{"formula": "H* on Ru(0001) with 9.8 pre-adsorbed CH* per nm²", "case": "slab cell with a surface area of 1.02 nm²", "xc": "optB88-vdW//rev-vdW-DF2", "remark": "the same calculation in rev-vdW-DF2 missed its lab check on clean surfaces", "formation energy w.r.t. H2 gas [eV]": -0.44, "adsorption energy difference from the bare surface (positive if weaker) [eV]": 0.11}
{"formula": "TiBr/TiN(100) with mixed N/Ti termination", "xc": "r2SCAN+rVV10//rev-vdW-DF2", "remark": "the same calculation in rev-vdW-DF2 missed its lab check", "formation energy E_f with respect to solid titanium and gaseous HBr and H2 [eV]": -0.96}
{"formula": "one added water molecule (whole or as two hydroxyls) in amorphous In-Ga-Zn oxide (In:Ga:Zn = 5:1:3)", "case": "at a site beside a void where it rests at charge 0 as two hydroxyls, with O bonded to In at 2.09 Å, In at 2.21 Å, and O bonded to Zn at 2.06 Å, In at 2.16 Å, In at 2.45 Å, Fermi level at the conduction band minimum, against water vapour", "xc": "DFT (r2SCAN)", "remark": "a learned potential made the glass; not checked against measurements, and a related check on crystals missed; without dispersion; one site in one model; includes a lasting rearrangement of the glass", "formation energy of the defect in the 0 charge state [eV]": -1.44}
{"formula": "BHOH on Mo(111)", "xc": "optB88-vdW//rev-vdW-DF2", "remark": "the same calculation in rev-vdW-DF2 missed its lab check", "formation energy relative to BH3(g), H2O(g) and H2(g) [eV]": -2.85}
{"formula": "an interstitial O2 molecule in amorphous In-Ga-Zn oxide (In:Ga:Zn = 4:1:1)", "case": "at a site beside a void where it rests at charge 0 as a triplet O2 molecule, with O bonded to Zn at 2.33 Å, and O bonded to no metal, Fermi level at the conduction band minimum, against O2 gas", "xc": "HSE06 (relaxed in HSE06)", "remark": "a learned potential made the glass; not checked against measurements, and a related check on crystals missed; without dispersion; one site in one model", "formation energy of the defect in the 0 charge state [eV]": 1.03, "formation energy of the defect in the -1 charge state [eV]": 0.70, "formation energy of the defect in the -2 charge state [eV]": 0.23}
{"formula": "RhCp(CO) adsorbed on Al/Rh-terminated RhAl(110)", "xc": "r2SCAN+rVV10//rev-vdW-DF2", "remark": "the same calculation in rev-vdW-DF2 missed its lab check", "reaction energy to form it from solid rhodium and gaseous CH4, H2O and H2 [eV]": 6.72}
{"formula": "H_ad on the Si-terminated (112) facet of tetragonal MoSi2", "xc": "r2SCAN+rVV10//rev-vdW-DF2", "remark": "the same calculation in rev-vdW-DF2 missed its lab check", "formation energy w.r.t. H2 gas [eV]": -0.62}
{"formula": "W(CH3)2(CH) on W(110)", "xc": "rev-vdW-DF2", "remark": "this method missed its lab check", "formation energy E_f with respect to solid tungsten and gaseous CH4 and H2 [eV]": 1.24}
{"formula": "an O vacancy near the interface of amorphous Al2O3 on amorphous In3GaZn2O8", "case": "3.3 Å into the amorphous Al2O3 from interface 1, at a site bonded to 4 Al, Fermi level at the VBM of amorphous In3GaZn2O8, against O2 molecules", "xc": "hybrid DFT (HSE06)", "remark": "one site in one model; not checked against measurements", "formation energy, charge state 0 [eV]": 6.80}
{"formula": "Al(C2H5)(hfac) adsorbed on Al-terminated θ-CuAl2(001)", "case": "hfac: hexafluoroacetylacetonate", "xc": "RPBE//rev-vdW-DF2", "remark": "the same calculation in rev-vdW-DF2 missed its lab check", "formation energy relative to Al(s), CH4(g), H2O(g), HF(g) and H2(g) [eV]": 10.53}
{"formula": "Me-amd adsorbed on Rh(111)", "case": "Me-amd: N,N'-dimethylacetamidinate", "xc": "r2SCAN+rVV10//rev-vdW-DF2", "remark": "the same calculation in rev-vdW-DF2 missed its lab check; the slab's lower magnetic state isn't used", "formation energy relative to CH4(g), NH3(g) and H2(g) [eV]": 3.30}
{"formula": "interstitial N2 molecule in InGaZnO4 (amorphous, low density, 5.53 g/cm³)", "case": "EF = E_CBM, with respect to N2(g), site bordering a void, geometry at charge 0: N2 molecule, both N atoms without metal bonds", "xc": "DFT (r2SCAN)", "remark": "a learned potential made the glass; not checked against measurements; without dispersion; one site in one model", "formation energy of the defect in the 0 charge state [eV]": 0.48}
{"formula": "Ir(C2H4)2Cp adsorbed on Al/Ir-terminated IrAl(110)", "xc": "r2SCAN+rVV10//rev-vdW-DF2", "remark": "the same calculation in rev-vdW-DF2 missed its lab check", "formation energy (against Ir(C2H4)2Cp(g)) [eV]": -0.84, "formation energy E_f with respect to solid iridium and gaseous CH4 and H2 [eV]": 11.10}
{"formula": "interstitial O in amorphous In2O3", "case": "at a site where it rests at charge 0 as a peroxide ion, with O bonded to In at 2.17 Å, In at 2.46 Å, In at 2.46 Å, and O bonded to In at 2.12 Å, In at 2.22 Å, Fermi level at the conduction band minimum, against ½O2", "xc": "HISS", "remark": "a learned potential made the glass; not checked against measurements, and a related check on crystals missed; a single hole may be bound too weakly; one site in one model; includes a lasting rearrangement of the glass", "formation energy of the defect in the -1 charge state [eV]": 0.68}
{"formula": "nitrogen incorporated in place of oxygen in an amorphous In-Ga-O network (In-to-Ga ratio of 1 to 2)", "case": "mean over sites, EF = E_CBM, vs. ½N2 and ½O2", "xc": "DFT (r2SCAN)", "remark": "a learned potential made the glass; not checked against measurements, and a related check on crystals missed; a single hole may be bound too weakly", "formation energy of the defect in the 0 charge state [eV]": 4.64}
{"formula": "N on O's site in amorphous In-Ga-Zn oxide (In:Ga:Zn = 3:1:2)", "case": "at an O site originally bonded to In at 2.10 Å, In at 2.18 Å, In at 2.21 Å, In at 2.27 Å, Fermi level at the conduction band minimum, against ½N2 and ½O2", "xc": "DD-PBE0", "remark": "a learned potential made the glass; not checked against measurements, and a related check on crystals missed; one site in one model; includes a lasting rearrangement of the glass", "formation energy of the defect in the +1 charge state [eV]": 5.73}